Computed values

## Gd-doped polar orthorhombic ZrO2 (Pca2₁) with Gd on 6.25% of cation sites and charge-compensating vacancies on 1.56% of O sites, clamped to the polar phase's (111) plane at 0% biaxial strain, in its own lowest orientation, one quasi-random Zr30Gd2O63 cell
r2SCAN+rVV10 results
remark: not checked against measurements
short lattice constant of the pseudocubic cell: 5.096 Å
intermediate pseudocubic lattice constant: 5.128 Å
longest cell edge in the pseudocubic setting: 5.275 Å

## layered hexagonal (held flat) GaN with Mg on 16.7% of the cation sites and Hf on 16.7% of the cation sites, stress-free, one quasi-random Ga32Mg8Hf8N48 cell
DFT-r2SCAN results
remark: not checked against measurements
a lattice parameter: 3.431 Å
lattice constant c: 4.598 Å

## intact Hf–O bond near the amorphous HfO2/amorphous InGa3Zn2O8 interface, 1.6 Å into the amorphous HfO2 from interface 2, total charge 0, reaction: Hf-O + HF → Hf-F + H-O
r2SCAN+rVV10 results
remark: one path at one site in one model; the start was held apart, and is no minimum; not checked against measurements
IS energy referenced to the separated reactants, neutral site and gas-phase HF: 0.36 eV

## non-crystalline SiO2, one HF molecule, at one cell's bottleneck, in a ring of 8 Si and 8 O atoms, centred 2.17 Å from the nearest atom of the undisturbed glass, closest contact H to O 1.58 Å
r2SCAN on r2SCAN+rVV10 geometries results
remark: not checked against measurements; a learned potential made the glass
activation energy for permeation, from the gas phase to the top of the easiest path through the glass: 0.09 eV
energy barrier for diffusion along the easiest path through the glass (highest point minus lowest-energy site): 0.44 eV

## gas-phase reaction P(NCO)3 → P(NCO)2 + NCO
a collision-limit estimate on CCSD(T)//PBE0-D3(BJ) results
remark: not checked against measurements
log10 of the upper limit to the high-pressure-limit rate constant (s⁻¹) at 200 °C: -20.1
log10 of the upper limit to the high-pressure-limit rate constant (s⁻¹) at 300 °C: -13.2
log10 of the upper limit to the high-pressure-limit rate constant (s⁻¹) at 400 °C: -8.4

## reaction SOF(g) → SF(g) + O(g)
PBE0-D3(BJ)//ωB97X-D3(BJ) results
remark: not checked against measurements
energy required to break the bond at T = 0 K: 5.39 eV

## Ir (space group Fm-3m), Os on Ir's site at the 1/2⟨110⟩ edge dislocation, Burgers vector 1/2⟨110⟩, line along ⟨112⟩, glide plane (111), one defect per 9.4 Å of line
r2SCAN on PBEsol geometries results
remark: this method missed its lab check in other metals
defect–dislocation interaction energy, with attraction counted as positive: 0.05 eV

## SiH4* on F-precovered Mo(110), 7.1 F nm⁻², 1.12 nm² cell
RPBE//rev-vdW-DF2 results
remark: the same calculation in rev-vdW-DF2 missed its lab check on clean surfaces; the layer rearranges into a higher form than its reference, and a lower one may exist; an adsorbed state may be short-lived; it may split as it lands
adsorbate binding energy (negative = attractive): -0.78 eV
adsorption energy relative to that on the clean surface (positive = destabilized): 1.04 eV

## monoclinic HfO2 (space group P2_1/c), As_{O} defect, charge -1, on the O site with 3 Hf at 2.04 to 2.14 Å, atom: O with 3 Hf at 2.08 to 2.18 Å and 1 O at 2.64 Å, 2.7 Å from the defect
DFT-r2SCAN results
ground-state Bader charge of O: -1.30 e
shift in the QTAIM atomic charge of O from its value in the defect-free crystal: -0.01 e

## loss of one Br atom from adsorbed SiBr2I to the surface, forming SiBrI* and Br*, on Si-terminated Mo5Si3(110)
harmonic transition-state theory on rev-vdW-DF2 results
remark: this method missed its lab check on barriers; the saddle has no imaginary mode on a rigid slab
decadic logarithm of the forward rate coefficient in s⁻¹ at 200 °C: 8.3
decadic logarithm of the forward rate coefficient in s⁻¹ at 300 °C: 9.0
decadic logarithm of the forward rate coefficient in s⁻¹ at 400 °C: 9.5
300 °C reverse rate constant per site at unit coverages, log10(k/s⁻¹): 1.3

## wurtzite-structure AlN alloyed with Sc at 25% cation-site occupancy, Sc atoms filling entire columns along c, stress-free, Al36Sc12N48 cell
r2SCAN+rVV10 results
mean Bader charge on Al atoms: 2.50 e
mean Bader charge on Sc atoms: 1.89 e
mean Bader charge on N atoms: -2.34 e

## reaction Si(CH3)3(N(C(CH3)(NCH3))(CH3))* → Si(CH3)2(N(C(CH3)(NCH3))(CH3))* + CH3* on Cu(111)
RPBE//rev-vdW-DF2 results
remark: not checked against measurements
ΔE_rxn (species adsorbed separately): 0.82 eV

## CHNH2(a) → CHNH(a) + H(a) on CoAl(110)-Al/Co
r2SCAN+rVV10//rev-vdW-DF2 results
remark: the same calculation in rev-vdW-DF2 missed its lab check; the slab's lower magnetic state isn't used
forward barrier Ea,fwd, referenced to the adsorbed reactant: 0.82 eV

## amorphous In-Ga-Zn oxide (In:Ga:Zn = 1:2:1), O atom (bonded to 1 In and 2 Ga at 1.80 to 2.10 Å), defect-free, quenched sample 1
LAK on r2SCAN geometries results
remark: such values missed their lab check; a learned potential made the glass
electric quadrupole coupling constant C_Q of the O-17 nucleus: 3.53 MHz

## hydrolysis of the Si–O bond in the SiO2 cluster model Si(OH)F2-OSiH3 by H2O in aqueous solution, 3 further explicit waters, in pure water, associative path
r2SCAN-D4/SMD//B3LYP-D4 results
remark: this method missed its lab check; in ωB97M-V/SMD it lies below a neighboring minimum, so is no barrier from that side
ΔG(separated reactants → TS2) at 25 °C (H transfer): 14.9 kJ mol⁻¹

## Ru_6 cluster on the clean IrO2(110) surface, lowest heaped or upright form
r2SCAN+rVV10 results
remark: the thin slab distorts
shortest intracluster Ru–Ru distance: 2.24 Å
min. distance to a surface oxygen atom: 2.02 Å
net Bader charge of the cluster: 2.03 e
sum of the Hirshfeld spin moments of the cluster atoms: 1.0 μB
energy to detach the cluster from the support with its shape held frozen (positive if bound): 13.32 eV